Calculated properties

Crystal & Space group & System & Method & Remark & Result \\
\hline
TaWMo2P4 & Pmm2 & under -0.8% of biaxial strain in the (001) plane (on the ordered crystal's own axes) & r²SCAN+rVV10 & - & density of states within about 0.4 eV of the Fermi level 0.352 states/eV per atom \\
NbWCSi & Pmm2 & N$_{C}$ defect, 25% N & GGA-PBEsol & - & density of states within about 0.4 eV of the Fermi level 0.415 states/eV per atom \\
FeCo$_2$O$_4$ & Imma & - & r²SCAN & - & density of states within about 0.4 eV of the Fermi level 0.165 states/eV per atom; spin polarisation near the Fermi level -49.35 %; largest spin moment on one atom 4.119 μB \\
AgCuIn$_4$ & I422 & - & GGA-PBE & - & density of states within about 0.4 eV of the Fermi level 0.361 states/eV per atom \\
RuNiAl$_2$ & Fm$\bar{3}$m & Mn$_{Ni}$ defect, 1 in 8 & MS2 & - & density of states within about 0.4 eV of the Fermi level 0.358 states/eV per atom \\
PtCoNi$_6$ & P4/mmm & - & GGA-PBE & - & density of states within about 0.4 eV of the Fermi level 1.435 states/eV per atom; spin polarisation near the Fermi level -63.39 %; largest spin moment on one atom 1.875 μB \\
ThFe$_3$ & R$\bar{3}$m & - & GGA-PBEsol & - & density of states within about 0.4 eV of the Fermi level 1.226 states/eV per atom; spin polarisation near the Fermi level -39.18 %; largest spin moment on one atom 2.210 μB \\
Sn$_3$Ge$_5$ & R3 & - & optB86b-vdW & - & density of states within about 0.4 eV of the Fermi level 0.342 states/eV per atom \\
TiNbS4 & Cmmm & Cl substituting for S (next to 2 Nb and 1 Ti), 1 in 16 & LDA & - & density of states within about 0.4 eV of the Fermi level 0.421 states/eV per atom \\
Ta$_3$CN$_2$ & R32 & - & rVV10 & - & density of states within about 0.4 eV of the Fermi level 0.446 states/eV per atom; highest zone-centre vibration of the computed cell 610.6 cm⁻¹ \\
KFe$_2$S$_3$ & Cmcm & Cl$_{S}$ defect (4-fold site), 1 in 12 & GGA-PBEsol & doubtful & density of states within about 0.4 eV of the Fermi level 0.469 states/eV per atom; spin polarisation near the Fermi level 16.63 %; net spin moment of the cell 5.016 μB; largest spin moment on one atom 2.172 μB \\
LiPd$_2$Sn & Fm$\bar{3}$m & - & BLYP & - & density of states within about 0.4 eV of the Fermi level 0.390 states/eV per atom \\